First-principles data

Calculations on V_O near the HfO2/GaN(0001) interface (amorphous HfO2 on GaN(0001) (Ga face), interface no. 1, 3.7 Å from the interface into the HfO2, site with 3 Hf nearest neighbours) with HISS (remark: one site in one model; one charge is only metastable; the glass itself may hold the carrier; not converged with the cell's size; the same calculation in HSE06 missed its lab check) yield a (+1/0) charge transition level above the VBM of GaN of 4.70 eV.
Calculations on In diffusion via vacancies in AlRh (Pm-3m, #221) (Al sublattice, paired with V_Al, rich limits at the elemental references or the onset of spontaneous vacancy formation, other compounds not considered) with PBEsol on r²SCAN geometries (remark: the same calculation in r2SCAN missed its lab check; diffusion in real samples may be far faster) yield an activation energy of diffusion with equilibrium vacancies, Rh-rich of 2.07 eV and an activation energy of diffusion with equilibrium vacancies, Al-rich of 4.00 eV.
With ωB97M-V//ωB97X-D3(BJ), we obtain for the vapor-phase ligand-exchange reaction of V(N(CH3)2)4 with SiH2Cl2 to V(N(CH3)2)3Cl + SiH2ClN(CH3)2 a κ_Eck at 100 °C for the highest-lying TS of 1, a κ_Eck at 200 °C for the highest-lying TS of 1, a κ_Eck at 300 °C for the highest-lying TS of 1 and a κ_Eck at 400 °C for the highest-lying TS of 1.
With harmonic transition-state theory on RPBE//rev-vdW-DF2, we obtain for the reaction TiCpCl2* → TiCpCl* + Cl* on Si-terminated TiSi(210) (axes b < c < a) a lg(k_fwd/s⁻¹) at 200 °C of 9.1, a lg(k_fwd/s⁻¹) at 300 °C of 9.7, a lg(k_fwd/s⁻¹) at 400 °C of 10.2 and a log10 kb (s⁻¹ per site, unit coverages) at 300 °C of 9.9.
With r²SCAN with a full core hole, we obtain for the mean spectrum of 8 random O atoms in amorphous 1:1:4 indium-gallium-zinc oxide (defect-free, melt-quenched sample 6, broadened by 1 eV, energy scale aligned to the experimental peak of ZnO) (remark: not checked against measurements; a learned potential made the glass) an O K-edge peak absorption cross section (single peak) of 1.01 Mb.
Calculations on an As vacancy with added F near the interface of Al2O3 on Ga-terminated GaAs(001) (1.7 Å into the GaAs from interface 1, the upper cation-terminated (001) face of GaAs against Al2O3) with HSE06 (remark: one site in one model; the defect moves or rebonds away from this site; includes a wider rearrangement of the stack; its depth differs with its charge; not checked against measurements) yield an Eb(F) at constant q = 0 (vs. free F atom, Eb > 0 means bound) of 5.27 eV, an Eb(F) at constant q = -2 (vs. free F atom, Eb > 0 means bound) of 5.45 eV and a F binding energy Eb (free-atom reference, positive if bound, EF at the GaAs CBM) of 4.80 eV.
With HSE06 at r²SCAN's lattice, we obtain for the Li-N pair (LiGa–NO) in β-Ga2O3 (C2/m, #12) (charge +3, at a 4-fold site of Ga and a 3-fold site of O, C1 symmetry, local vibrational mode: the 2nd highest of 3, mainly a stretch of O-N) (remark: its lab check passed, but had no case like this) a harmonic vibrational wavenumber of 1377 cm^-1.
With HSE06-D3(BJ)//r²SCAN+rVV10 with a ωB97M-V cluster correction, we obtain for the etch step (*O)2SiF2 + HCl(g) + H2O(g) → (*O)SiClF2 + *OH + H2O(g) (HCl breaking the Si-O back bond, with H2O as the proton's relay) on α-quartz SiO2(0001) with a geminal silanol density of 9.7 nm⁻² (1.44 nm² surface cell) (remark: not checked against measurements; a proton is already shared or passed in the adsorbed state) a total binding energy of the two coadsorbed reactants relative to the free molecules and surface (negative if bound) of -1.04 eV.
Calculations on a shorted capacitor of tetragonal (P4mm) PbTiO3 (001) between Au(001) electrodes (16 cation planes thick, ending in TiO2 below and PbO above, fcc Au strained to fit the film, abrupt single-domain model, polarized toward the top interface) with r²SCAN+rVV10 (remark: not checked against measurements; the electrode is strained by up to 5.7%) yield an out-of-plane polarization of the mid-film structure, evaluated at zero field of 77.0 μC cm⁻², an electric flux density at the center of the film of 75.4 μC cm⁻² and an out-of-plane strain at the film center relative to bulk with the same in-plane lattice parameters of -1.9 %.
With rev-vdW-DF2, we obtain for the reaction Al(C2H5)2Cl* → Al(C2H5)Cl* + C2H5* on Al/Cu-terminated θ-CuAl2(101) (remark: this method missed its lab check; the saddle is mainly another motion than the bond's breaking) a forward barrier Ea,fwd, referenced to the adsorbed reactant of 0.42 eV and an apparent activation energy relative to the gas-phase reactant of -1.03 eV.
With r2SCAN, we obtain for an O atom (bonded to 2 In and 1 Ga at 1.85 to 2.28 Å) in amorphous 3:2:1 indium-gallium-zinc oxide (quenched sample no. 6, free of defects) (remark: such values missed their lab check; a learned potential made the glass) a NQCC C_Q for ¹⁷O of 5.15 MHz and an asymmetry parameter of the nuclear quadrupole interaction of 0.34.
Calculations on gaseous IrF5 (name: iridium pentafluoride) with binary-encounter-Bethe (BEB) theory on G0W0 levels//ωB97X-D3(BJ) (remark: not checked against measurements) yield a total ionisation cross section σ_ion for 15 eV electrons of 0.192 Å², a total ionisation cross section σ_ion for 20 eV electrons of 1.60 Å², a total ionisation cross section σ_ion for 30 eV electrons of 4.93 Å², a total ionisation cross section σ_ion for 50 eV electrons of 8.48 Å², a total ionisation cross section σ_ion for 70 eV electrons of 9.99 Å² and a total ionisation cross section σ_ion for 100 eV electrons of 10.7 Å².
Calculations on the Mg-F pair (Mg_Si–F_i) in 4H-SiC (P6_3mc, #186) (at the k site of Si, total magnetic moment 1 μ_B for q = 0 and 0 μ_B for q = -1) with DD-r²SCAN yield an offset ΔQ of the potential energy curve minima for charge states 0 and -1 of 2.90 amu^½ Å and a maximum ionic displacement between the 0 and -1 charge states of 0.60 Å.
Calculations on an In atom (neighbours O at 2.06, 2.11, 2.16, 2.17 and 2.33 Å; nearest metal Ga at 3.11 Å; 4.69 Å from the defect) at an O vacancy holding one H (charge 0; as H on metal; the missing O was bonded to 2 Ga and 2 Zn; nearest metals Zn at 2.0 Å, Zn at 2.1 Å, Ga at 2.1 Å, Ga at 2.3 Å and Zn at 3.1 Å) in amorphous In-Ga-Zn oxide (In:Ga:Zn = 1:3:6) with LAK on r²SCAN geometries (remark: not checked against measurements; a learned potential made the glass; the isotropic part lacks core polarization; this form is never the stable one in HSE06) yield a ¹¹⁵In isotropic hyperfine coupling constant of 97.0 MHz, an A_min(¹¹⁵In) (hyperfine principal value of smallest magnitude) of 93.0 MHz, a ¹¹⁵In HFCC (intermediate-magnitude principal component) of 93.0 MHz and a principal hyperfine parameter Aii of ¹¹⁵In (largest in magnitude) of 104 MHz.
With r2SCAN, we obtain for S at the asymmetric 60° grain boundary (-9 3 4)/(-5 -1 20) in C11b MoSi2 (energetically lowest configuration sampled, 3.32 solute atoms per square nanometre) (remark: not checked against measurements; the solute changed the boundary's structure; counted from an added atom in the bulk, though it's lower there on a host's site; may not be converged with the cell's size; a lower structure may exist) a segregation energy from an interstitial site in bulk MoSi2 (negative if bound) (mean per solute atom) of -6.50 eV.
Calculations on the oxidation of the Si–C bond of the SiC or SiCO cluster model SiF3–CH2SiH3 by CH₃C(O)OOH (aq) (extra explicit H2O: 3, etchant: 1 mol/L, reaction type: multistep oxidation) with r²SCAN-D4/SMD//B3LYP-D4 (remark: this method missed its lab check; the change with temperature is unreliable) yield a per-bond log10 TST rate (rate in s⁻¹) for 1 M etchant at T = 80 °C of 0.2.
Calculations on a Br atom (bonded to 3 Pt of the surface) of reacted HBr (split into Br (on Pt) and H (on Pt)) on bare (111)-oriented platinum surface (θ = 0.94 nm⁻²) with r²SCAN on r²SCAN+rVV10 geometries (remark: other products may be lower) yield a ground-state QTAIM charge of Br of -0.14 e, a Bader charge on Br in the core-hole state, including the charge of the hole of 0.13 e and a core-hole-induced increase in the adsorbate's Bader electron count (overestimates CT) of 0.73.
With r²SCAN ΔSCF on r²SCAN+rVV10 geometries, we obtain for a C atom (bonded to 3 C and Ru; one of 2 alike) of intact adsorbed Ru(EtCp)2 on amorphous HfO2 with 6.7 F per nm² (coverage 0.84 per nm²) (remark: its lab check passed, but had no case like this; one small patch, and a learned potential made the glass; the surface is metastable, as it has a lower form) a C 1s binding energy (referenced to the vacuum level of the adsorbate-free surface, calibrated to one measured line) of 290.22 eV.
Calculations on Ti diffusion via vacancies in AlV2C (P6_3/mmc, #194) (substituting for Al, as a complex with a vacant Al site) with RPBE on r²SCAN geometries (remark: not checked against measurements; activation energies built on it missed their lab check) yield an in-plane migration barrier, (001) plane of 0.99 eV and a peak energy of the highest impurity–vacancy exchange step, measured from the most strongly bound impurity–vacancy pair of 0.99 eV.
With PBEsol on r²SCAN geometries, we obtain for a Ru dopant on an Au site (RuAu) in Al2Au (Fm-3m, #225) (chemical potentials bounded by the elemental phases or spontaneous vacancy formation, competing compounds not considered) (remark: not checked against measurements) a solution energy of Ru under Au-rich conditions, relative to bulk Ru of 0.39 eV and a solution energy of Ru under Al-rich conditions, relative to bulk Ru of -0.96 eV.
With r2SCAN, we obtain for a C dopant on a B site (CB) in hexagonal BN (net spin moment: 0 μB for charge +1, 1 μB for charge 0) (remark: such values missed their lab check) a relaxation energy in charge state +1, from the equilibrium geometry of charge state 0 of 0.57 eV, a SHR in charge state +1, from the geometry of charge state 0 of 5.2, an effective phonon energy ħΩ in charge state +1, along the +1/0 configuration coordinate of 97 meV, a relaxation energy in charge state 0, from the equilibrium geometry of charge state +1 of 0.41 eV, a SHR in charge state 0, from the geometry of charge state +1 of 4.2 and an effective phonon energy ħΩ in charge state 0, along the +1/0 configuration coordinate of 80 meV.
Calculations on an O vacancy (VO) in zircon-type ZrSiO4 (q = +1, S = 1/2, approximate Cs symmetry) with DD-PBE0 on HSE06 geometries (remark: this charge is never the stable one) yield a total spin population on the O atoms of 0.34 electrons, a total spin population on the Si atoms of 0.53 electrons and a total spin population on the Zr atoms of 0.14 electrons.
With r²SCAN+rVV10, we obtain for wurtzite Al0.67Sc0.33N doped with 16.7% Y on the cation sites ((0001) film, εxx = εyy = +1%, single SQS cell (Al24Sc16Y8N48), lowest unconstrained switching pathway found, 48 f.u. switched) (remark: not checked against measurements) a polarization switching barrier of 38.5 meV per formula unit.
Calculations on an ordered monolayer of the carboxylic acid C8H8O2 (R-COOH → RCOO* + ½ H2, R = benzyl) on bare (110)-oriented tantalum surface (5.21 molecules/nm², 2 per cell) with rev-vdW-DF2 (remark: not checked against measurements) yield a surface work function prior to functionalisation of 5.00 eV.